Simulation summary

Co3RhSb4 (No. 10) by r2SCAN => magnetic moment 0.00 μB/atom
CsMnICl2 (R-3m) by r2SCAN+U+rVV10 => magnetic moment 0.00 μB/atom
LaVSi3 (No. 194) by r2SCAN => magnetic moment 0.00 μB/atom
V5W2Cr2 (No. 2) by r2SCAN => magnetic moment 0.00 μB/atom
PtAu2F8 (P-1) by r2SCAN+rVV10 => magnetic moment 0.00 μB/atom
Fe2IrPd2Pt2 (No. 12) by r2SCAN => magnetic moment 1.24 μB/atom
MnFe3Co4 (No. 123) by r2SCAN => magnetic moment 2.37 μB/atom
Ra2NpS4 (Pbam) by r2SCAN+rVV10 => magnetic moment 0.43 μB/atom